Computed values

Compound	Space group	Theory	Result
cobalt manganese aluminum oxide CoMnAlO₄	P4₁22, No. 91	hybrid DFT (HSE06)	largest sphere-integrated Mn moment magnitude 3.35 μ_B; largest sphere-integrated Co moment magnitude 2.60 μ_B
BiCrO₆Sb	P4₂nm, No. 102	hybrid DFT (HSE06)	largest sphere-integrated Cr moment magnitude 2.43 μ_B; largest sphere-integrated O moment magnitude 0.11 μ_B; largest sphere-integrated Bi moment magnitude 0.11 μ_B